First-principles data

methylated a-SiO₂ representing SiOCH, with surface densities of 2.8 nm⁻² for Si-CH₃ and 1.4 nm⁻² for OH, reaction O-H* + Ru(cymene)(chd) → O-Ru(chd)(cymene·H)* (Ru(cymene)(chd) = (1,3-cyclohexadiene)(p-cymene)ruthenium) at a full inhibitor layer of (dimethylamino)trimethylsilane (bound by SiMe3(NMe2) + H* → SiC3H9* + C2H7N; 0.7 per nm²), slab cell with a surface area of 1.45 nm² by r²SCAN+rVV10 (remark: not checked against measurements; an unconfirmed saddle; one patch of a glass that a learned potential made; the slab may have a lower form) -> saddle-point energy relative to the isolated reactants 1.39 eV, ETS − EIS, with the adsorbed state as initial state (IS) 2.20 eV, ΔETS = ETS(with inhibitor) − ETS(without inhibitor), best site on each surface 0.67 eV
bare Ru(0001), reaction Ru(chd)(CO)3 → C9H7O3Ru* + H* (by C-H scission; Ru(chd)(CO)3 = tricarbonyl(1,3-cyclohexadiene)ruthenium) at a full inhibitor layer of ethanol (bound by EtOH → C2H5O* + ½ H2; 5.7 per nm²), less one molecule per cell,, 1.57 nm² cell by rev-vdW-DF2//r²SCAN+rVV10 (remark: not checked against measurements; an unconfirmed saddle; the inhibitors move aside, over an unknown barrier) -> saddle-point energy relative to the isolated reactants 0.55 eV, ETS − EIS, with the adsorbed state as initial state (IS) 1.16 eV, ΔETS = ETS(with inhibitor) − ETS(without inhibitor), best site on each surface 2.96 eV